Formula, Symmetry, Case, Functional, Remark, Result
Rb3ClBr2, P-3m1, -, HSE, -, lattice constant a 4.854 Å; lattice constant c 11.91 Å; density 3.086 g/cm³; mean distance to the nearest neighbour 3.418 Å; mean distance from Rb to its 6 nearest neighbours 3.435 Å
Ra2MgF6, I4/mmm, -, GGA-PBEsol, -, shear modulus (Hill average) 33.44 GPa; Young's modulus (Hill average) 85.22 GPa; elastic constant C11 118.2 GPa; elastic constant C12 36.99 GPa; elastic constant C13 43.80 GPa
Ca3Cu2, P4/mbm, "Pt substituting for Cu, 1 in 12", HSE, -, density of states within about 0.4 eV of the Fermi level 0.548 states/eV per atom
Ru2Ni2Cu3, R3m, "(11-20) slab, t_film = 6.4 Å", HISS, doubtful, work function 4.32 eV
GaAlPSb, Cm, -, GGA-PBEsol, -, volume 24.3 Å³/atom
SrLaRh2N2, P-4m2, "neutral Va_N, 24-atom simulation cell", vdW-DF-cx, -, density of states within about 0.4 eV of the Fermi level 0.594 states/eV per atom
WRh, P4/mmm, "(1 1 0) slab, t_film = 5.8 Å", r²SCAN, -, mean distance to the nearest neighbour 2.684 Å; distance between the film's outermost nuclei 3.734 Å; shortest distance between two atoms 2.677 Å
In8As7Sb, P-4m2, "Si substituting for In (next to 3 As and 1 Sb), 1 in 16", HSE, -, computed gap between filled and empty levels 0.000 eV
MgCdZn2O4, P2/m, "neutral Va_O (next to 1 Cd, 2 Mg and 3 Zn), relative to the pure elements, supercell of 32 atoms", DFT-LDA, doubtful: it includes the strain energy of another functional's geometry, defect formation energy 4.29 eV
Rb2MoO2S2, C2/c, "Nb substituting for Mo, 1 in 4", HSE, -, computed widest gap near the Fermi level 1.810 eV; computed gap between filled and empty levels 1.426 eV; net spin moment of the cell 1 μB; largest spin moment on one atom 0.371 μB
cubic cesium manganese trichloride, -, -, r²SCAN, -, largest spin moment on one atom 4.455 μB
MgCd2SSe2, Imm2, "(1 0 0) slab, t_film = 12.6 Å", PBEsol+D3(BJ), -, ionization energy 5.95 eV
NbCoPtAl, F222, -, r²SCAN, -, bulk modulus 193 GPa
Ru2PtGa3, P4/mmm, "Mn_Ru, 1-in-8 replacement", r²SCAN, -, density of states within about 0.4 eV of the Fermi level 0.327 states/eV per atom; spin polarisation near the Fermi level -12.99 %; net spin moment of the cell 3.692 μB; largest spin moment on one atom 3.600 μB
Sn5Te6, C2/m, "(1 1 0) slab, t_film = 12.4 Å", r²SCAN, -, density of states within about 0.2 eV of the Fermi level 0.443 states/eV per atom
NaSrBi, P-62m, "(10-10) slab, t_film = 21.6 Å", HSE, -, computed smallest direct gap 0.648 eV
InSb5Te9, P3m1, "neutral Va_Te (site 3 of 9), relative to the pure elements, supercell of 45 atoms", DFT-LDA, doubtful: it includes the strain energy of another functional's geometry, defect formation energy 1.97 eV
Sc4C3, I-43d, "In substituting for Sc, 1 in 16", HSE, -, computed widest gap near the Fermi level 1.081 eV; computed gap between filled and empty levels 1.081 eV
K4HgP2, R-3m, -, PBE0@PBE, -, computed band gap 2.26 eV
Rb2HgSnTe4, I-42m, "Cs substituting for Rb, 1 in 8", HSE, -, computed widest gap near the Fermi level 1.459 eV; computed gap between filled and empty levels 1.459 eV
MgCdZnSe3, Imm2, "(010) surface, 8.3 Å film", HISS, -, computed band gap 3.16 eV
SrZn5, P6/mmm, "Ga_Zn (6-fold site), 1-in-30 replacement", HSE, -, density of states within about 0.4 eV of the Fermi level 0.326 states/eV per atom
Sr2CaMg3, P4/mmm, "(1 1 0) slab, t_film = 11.5 Å", r²SCAN, -, work function 2.89 eV
PdCu8, -, "(100)-oriented film, thickness ≈ 12 Å, indexed as {110} in the underlying cubic cell, Ag substituted for the outermost Cu", r²SCAN, doubtful, density of states within about 0.2 eV of the Fermi level 0.299 states/eV per atom